Calculated properties

| crystal | space group | case | functional | remark | result |
|---|---|---|---|---|---|
| Be3Cu2Te4 | No. 115 | - | r2SCAN+rVV10 | - | density 5.80 g/cm³; energy above competing phases 109 meV/atom; cohesive energy 3.55 eV/atom |
| BeLiP | No. 62 | - | HSE06 | - | least vertical distance from the electrons' band to the next, near its edge, in HSE06, up to 5 eV 0.00 eV; limited density-of-states mass of the electrons in HSE06 2.05 mₑ |
| NiSb2O6 (nickel antimonate) | No. 136 | - | HSE06 | with a line 99% as strong at 481 cm⁻¹ | frequency of the strongest infrared line in HSE06 669 cm⁻¹ |
| CaO2 (calcium peroxide) | No. 15 | - | r2SCAN, at 300 K with vibrations | - | volume at 300 K with vibrations by r2SCAN 12.85 Å³ per atom |
| BeSiO3 | No. 39 | temperature: 300 | r²SCAN | - | lattice thermal conductivity along c at 300 K by the Boltzmann equation in r2SCAN 43.58 W/(m K) |
| Cs2MgSnTe4 | I-42m | - | r2SCAN+rVV10 | - | shear modulus 11 GPa; Young's modulus 28 GPa |
| HgAg2GeS4 | No. 121 | (103)-oriented surface | r²SCAN | - | surface energy 0.37 J/m² |
| TiGaBiCaO6 | No. 7 | - | r2SCANh | without LO-TO splitting | highest zone-center phonon frequency 758 cm⁻¹ |